Formula, Symmetry, System, Method, Result, experiment
Mg2Au5Al, "Pbam, no. 55", -, r²SCAN, E_form -0.47 eV per atom, -
monoclinic GaTe, C2/m, interstitial Cu, "the study of a defect (r²SCAN+rVV10, against HSE06's band edges)", "defect formation enthalpy at mid-gap E_F under the growth conditions most favourable to the defect 1.53 eV; formation energy of the interstitial with the Fermi level at midgap, referenced to the pure element 1.52 eV", -
SrAl2O4, "P6_322, no. 182", -, r²SCAN, net magnetization 0.00 μ_B/atom, -
Y2GeO5, "C2/c, no. 15", -, HSE, calculated E_g 5.80 eV, -
L12 Ni3Pt, -, -, r²SCAN, net magnetization 0.71 μ_B/atom, "saturation moment per atom = 0.415 μB (Cu3Au type, 0 K, ordered state)"
Bi2Ge2O7, C2/m, -, r²SCAN, calculated lowest direct bandgap 2.43 eV, -
Ta2Se, "P-3m1, no. 164", -, vdW-DF-cx, monolayer ionization potential 5.18 eV; vacuum level difference across the freestanding monolayer 0.00 eV; calculated bandgap difference ΔE_g (isolated layer minus bulk crystal) 0.00 eV; 2D magnetization M_2D of a freestanding layer 0 μB per nm²; area-normalized exfoliation energy 28.3 meV Å⁻², -
Lu3Ir3Ga8, "Immm, no. 71", -, r²SCAN, B_0 114 GPa, -